DFT results

Crystal; Symmetry; System; Functional; Remark; Ionization energy [eV]
GeMg2Se3 (11-20); P-3m1; 3.9 Å thin film; DFT (PBE); -; 5.6
ordered In0.5Ga0.5S; P-3m1; free-standing 2D crystal, 1 monolayer; PBE+D3; doubtful; 6.1
Ge; P43212; (001) surface, 8.8 Å film, hydrogen-capped; DFT (PBEsol); -; 5.1
β-Ga2O3 (100); -; 12.1 Å thin film; DFT (PBE); -; 7.0